Computed values

[GGA-PBEsol] tetragonal BaPdSi3 [I4mm, tetragonal]: bulk modulus = 91 GPa
[r²SCAN] tetragonal CaNb4O6 (0 0 1) [P4/mmm, tetragonal]: work function = 2.64 eV
[r²SCAN] monoclinic La5S7 [C2/m, monoclinic]: width of the clear window above the lowest plasmon = 1.05 eV, width of the hyperbolic range of photon energy = 0.31 eV, chroma C* = 4, lightness L* = 50, redness a* = -1, yellowness b* = -4
[r²SCAN] Al2GeO5 [I41/amd]: formation energy = -2.68 eV per atom